Formula; System; Method; Remark; Result
amorphous In-Zn oxide (In:Zn = 1:1); In atom (bonded to 5 O at 2.06 to 2.24 Å), defect-free, quenched sample 2; LAK on r2SCAN geometries; "such values missed their lab check, which had only other elements; a learned potential made the glass"; quadrupole coupling constant C_Q of ¹¹⁵In 288 MHz
amorphous InGaZnO4; In atom (bonded to 6 O at 2.13 to 2.21 Å), defect-free, quenched sample 6; r2SCAN with semicore states; "such values missed their lab check, which had only other elements; a learned potential made the glass"; quadrupole coupling constant C_Q of ¹¹⁵In 92 MHz
amorphous In2O3; "In atom (bonded to 5 O; 3.84 Å from the defect) at an O vacancy holding one H (charge +1; as H on metal; the missing O was bonded to 4 In; nearest metals In at 2.0 Å, In at 2.1 Å, In at 2.4 Å, In at 2.4 Å and In at 3.7 Å)"; DFT-r2SCAN; "such values missed their lab check, which had only other elements; a learned potential made the glass"; "quadrupole coupling constant C_Q of ¹¹⁵In 183 MHz; EFG tensor asymmetry 0.80"
a-In–Ga–Zn–O with cation ratio In:Ga:Zn = 5:1:3; "In atom (bonded to 5 O; 2.95 Å from the defect) at an O vacancy (charge 0; the missing O was bonded to 3 In; nearest metals In at 2.0 Å, Zn at 2.2 Å, In at 2.4 Å, In at 2.5 Å and In at 2.9 Å)"; DFT-r2SCAN; "such values missed their lab check, which had only other elements; a learned potential made the glass; the structure isn't a minimum in HSE06; it may ionize in a larger cell"; "quadrupole coupling constant C_Q of ¹¹⁵In 249 MHz; EFG tensor asymmetry 0.80"
amorphous In-Ga-Zn oxide (In:Ga:Zn = 3:1:2); "In atom (bonded to 5 O; to 6 O without the defect; 2.10 Å from the defect) at an O vacancy (charge 0; the missing O was bonded to 3 In; nearest metals In at 1.8 Å, In at 1.8 Å, In at 2.1 Å, Ga at 3.6 Å and Zn at 3.7 Å)"; DFT-r2SCAN; "such values missed their lab check, which had only other elements; a learned potential made the glass"; "quadrupole coupling constant C_Q of ¹¹⁵In -167 MHz; EFG tensor asymmetry 0.70"
a-In–Ga–Zn–O with cation ratio In:Ga:Zn = 10:1:1; "In atom (bonded to 5 O; to 6 O without the defect; 2.46 Å from the defect) at interstitial H (charge -1; as H on metal; nearest metals In at 1.9 Å, In at 2.2 Å, In at 2.5 Å, In at 3.4 Å and In at 3.6 Å)"; HSE06 on r2SCAN geometries; "such values missed their lab check, which had only other elements; a learned potential made the glass; usually not the lowest form at this charge; includes a lasting rearrangement of the glass"; quadrupole coupling constant C_Q of ¹¹⁵In -124 MHz
a-In–Ga–Zn–O with cation ratio In:Ga:Zn = 2:1:2; "In atom (bonded to 6 O; 2.61 Å from the defect) at an O vacancy (charge 0; the missing O was bonded to 2 In and 2 Zn; nearest metals Zn at 1.6 Å, Zn at 1.7 Å, In at 1.9 Å, In at 2.6 Å and Ga at 3.4 Å)"; HSE06 on r2SCAN geometries; "such values missed their lab check, which had only other elements; a learned potential made the glass"; quadrupole coupling constant C_Q of ¹¹⁵In -245 MHz
a-In–Ga–Zn–O with cation ratio In:Ga:Zn = 1:1:4; "In atom (with a share of the trapped electrons; neighbours O at 2.06, 2.06, 2.12 and 2.23 Å; nearest metal Zn at 2.82 Å; 1.92 Å from the defect) at an O vacancy (charge 0; the missing O was bonded to 1 In and 3 Zn; nearest metals Zn at 1.5 Å, Zn at 1.7 Å, In at 1.9 Å, Zn at 2.5 Å and Zn at 3.6 Å)"; HSE06 on r2SCAN geometries; "such values missed their lab check, which had only other elements; a learned potential made the glass"; "quadrupole coupling constant C_Q of ¹¹⁵In -210 MHz; EFG tensor asymmetry 0.47"
a-In–Ga–Zn–O with cation ratio In:Ga:Zn = 4:2:3; "In atom (bonded to 5 O and 1 H; to 5 O without the defect; 1.92 Å from the defect) at an O vacancy holding one H (charge +1; as H on metal; the missing O was bonded to 3 In and 1 Zn; nearest metals In at 1.9 Å, Zn at 2.0 Å, In at 2.5 Å, In at 3.1 Å and Zn at 3.5 Å)"; DFT-r2SCAN; "such values missed their lab check, which had only other elements; a learned potential made the glass; the sign means little, as η is near 1"; "quadrupole coupling constant C_Q of ¹¹⁵In -248 MHz; EFG tensor asymmetry 0.93"
a-InZnO (In:Zn = 5:1); "In atom (bonded to 6 O; 2.73 Å from the defect) at interstitial H (charge -1; as a hydroxyl; nearest metals In at 2.6 Å, In at 2.7 Å, In at 2.8 Å, In at 2.9 Å and In at 2.9 Å)"; HSE06 on r2SCAN geometries; "such values missed their lab check, which had only other elements; a learned potential made the glass; it may ionize in a larger cell; metals trap two of the electrons, and in HSE06 such forms are almost never as stable as charge +1; includes a lasting rearrangement of the glass"; quadrupole coupling constant C_Q of ¹¹⁵In -361 MHz
a-In–Ga–Zn–O with cation ratio In:Ga:Zn = 1:2:1; "In atom (with a share of the trapped electrons; neighbours O at 2.10, 2.16, 2.28 and 2.45 Å; nearest metal Ga at 2.55 Å; 4.36 Å from the defect) at an O vacancy holding one H (charge -1; as H on metal; the missing O was bonded to 1 In, 1 Ga and 1 Zn; nearest metals In at 2.0 Å, Zn at 2.1 Å, Ga at 2.6 Å, Ga at 3.2 Å and Zn at 3.5 Å)"; LAK on r2SCAN geometries; "such values missed their lab check, which had only other elements; a learned potential made the glass; metals trap two of the electrons, and in HSE06 such forms are almost never as stable as charge +1; includes a lasting rearrangement of the glass"; "quadrupole coupling constant C_Q of ¹¹⁵In -386 MHz; EFG tensor asymmetry 0.51"
a-InZnO (In:Zn = 1:5); "In atom (bonded to 5 O; 3.96 Å from the defect) at interstitial H (charge +1; as a hydroxyl; nearest metals Zn at 2.4 Å, Zn at 2.5 Å, Zn at 2.5 Å, Zn at 2.6 Å and Zn at 2.7 Å)"; DFT-r2SCAN; "such values missed their lab check, which had only other elements; a learned potential made the glass; includes a lasting rearrangement of the glass"; "quadrupole coupling constant C_Q of ¹¹⁵In -239 MHz; EFG tensor asymmetry 0.53"
a-In–Ga–Zn–O with cation ratio In:Ga:Zn = 4:1:1; "In atom (bonded to 5 O and 1 H; to 5 O without the defect; 2.40 Å from the defect) at interstitial H (charge -1; as H on metal; nearest metals In at 1.8 Å, In at 2.0 Å, In at 2.4 Å, In at 3.2 Å and In at 3.6 Å)"; HSE06 on r2SCAN geometries; "such values missed their lab check, which had only other elements; a learned potential made the glass; the structure isn't a minimum in HSE06; usually not the lowest form at this charge; includes a lasting rearrangement of the glass"; quadrupole coupling constant C_Q of ¹¹⁵In -248 MHz
a-In–Ga–Zn–O with cation ratio In:Ga:Zn = 2:1:1; "In atom (bonded to 5 O; 3.30 Å from the defect) at interstitial H (charge +1; as a hydroxyl; nearest metals Ga at 2.5 Å, In at 2.7 Å, In at 3.0 Å, In at 3.3 Å and Zn at 3.5 Å)"; DFT-r2SCAN; "such values missed their lab check, which had only other elements; a learned potential made the glass"; "quadrupole coupling constant C_Q of ¹¹⁵In 226 MHz; EFG tensor asymmetry 0.85"
amorphous In-Zn oxide (In:Zn = 2:1); "In atom (bonded to 5 O; 2.93 Å from the defect) at interstitial H (charge -1; as a hydroxyl; nearest metals Zn at 2.3 Å, Zn at 2.5 Å, In at 2.7 Å, In at 2.9 Å and In at 2.9 Å)"; LAK on r2SCAN geometries; "such values missed their lab check, which had only other elements; a learned potential made the glass; it may ionize in a larger cell; metals trap two of the electrons, and in HSE06 such forms are almost never as stable as charge +1; includes a lasting rearrangement of the glass"; quadrupole coupling constant C_Q of ¹¹⁵In 190 MHz
a-InGaO (In:Ga = 1:2); "In atom (with a share of the trapped electrons; neighbours O at 2.10, 2.14, 2.39 and 2.49 Å; nearest metal Ga at 2.75 Å; 1.9 Å from the defect) at an O vacancy (charge 0; the missing O was bonded to 2 In and 1 Ga; nearest metals Ga at 1.6 Å, In at 1.9 Å, In at 2.4 Å, Ga at 3.0 Å and Ga at 3.4 Å)"; LAK on r2SCAN geometries; "such values missed their lab check, which had only other elements; a learned potential made the glass"; "quadrupole coupling constant C_Q of ¹¹⁵In -374 MHz; EFG tensor asymmetry 0.69"
a-InGaO (In:Ga = 3:1); "In atom (bonded to 5 O and 1 H; to 6 O without the defect; 2.05 Å from the defect) at an O vacancy holding two H (charge +2; as one H on metal and a hydroxyl; the missing O was bonded to 2 In and 2 Ga; nearest metals Ga at 2.0 Å, In at 2.2 Å, Ga at 2.2 Å, In at 2.7 Å and Ga at 3.4 Å)"; LAK on r2SCAN geometries; "such values missed their lab check, which had only other elements; a learned potential made the glass"; quadrupole coupling constant C_Q of ¹¹⁵In -199 MHz
amorphous In-Ga-Zn oxide (In:Ga:Zn = 3:1:1); "In atom (bonded to 6 O; 3.51 Å from the defect) at an O vacancy holding two H (charge 0; as two H on metals; the missing O was bonded to 1 In and 3 Zn; nearest metals Zn at 1.9 Å, Zn at 2.1 Å, In at 2.1 Å, Zn at 2.8 Å and Zn at 3.3 Å)"; DFT-r2SCAN; "such values missed their lab check, which had only other elements; a learned potential made the glass"; "quadrupole coupling constant C_Q of ¹¹⁵In 210 MHz; EFG tensor asymmetry 0.35"
a-In–Ga–Zn–O with cation ratio In:Ga:Zn = 5:1:6; "In atom (bonded to 5 O; 2.96 Å from the defect) at an O vacancy (charge 0; the missing O was bonded to 3 In; nearest metals In at 1.3 Å, In at 2.2 Å, In at 3.0 Å, Zn at 3.3 Å and In at 3.3 Å)"; HSE06 on r2SCAN geometries; "such values missed their lab check, which had only other elements; a learned potential made the glass; includes a lasting rearrangement of the glass"; quadrupole coupling constant C_Q of ¹¹⁵In 227 MHz
a-In–Ga–Zn–O with cation ratio In:Ga:Zn = 1:3:6; "In atom (bonded to 6 O; 3.50 Å from the defect) at interstitial H (charge -1; as H on metal; nearest metals Ga at 1.7 Å, Zn at 1.8 Å, Ga at 2.2 Å, Ga at 2.6 Å and In at 3.5 Å)"; LAK on r2SCAN geometries; "such values missed their lab check, which had only other elements; a learned potential made the glass; usually not the lowest form at this charge"; quadrupole coupling constant C_Q of ¹¹⁵In -298 MHz
a-In–Ga–Zn–O with cation ratio In:Ga:Zn = 1:4:1; "In atom (bonded to 5 O; 3.36 Å from the defect) at an O vacancy (charge 0; the missing O was bonded to 1 In and 2 Ga; nearest metals Ga at 1.3 Å, Ga at 1.6 Å, In at 2.2 Å, In at 3.4 Å and Ga at 3.4 Å)"; HSE06 on r2SCAN geometries; "such values missed their lab check, which had only other elements; a learned potential made the glass"; quadrupole coupling constant C_Q of ¹¹⁵In 251 MHz
a-InGaO (In:Ga = 1:1); In atom (bonded to 6 O at 2.09 to 2.28 Å), defect-free, quenched sample 4; r2SCAN with semicore states; "such values missed their lab check, which had only other elements; a learned potential made the glass"; quadrupole coupling constant C_Q of ¹¹⁵In 249 MHz